Calculated properties

compound  case  theory  remark  ΔEB(O 1s, initial state) with respect to the pristine-film O average [eV]  ΔEB(O 1s, initial state) with respect to the same site in the defect-free cell [eV]
am-InGaZnO4  O atom (bonded to 1 In and 2 Ga; 2.62 Å from the defect) at interstitial H (charge -1; as H on metal; nearest metals Zn at 1.6 Å, In at 2.1 Å, Zn at 2.8 Å, In at 3.0 Å and Ga at 3.3 Å)  r²SCAN  not checked against measurements; a learned potential made the glass; usually not the lowest form at this charge; without the cell's charged background, about 0.2 eV higher per unit of positive charge; with the core hole its sign may differ  -0.03  -0.04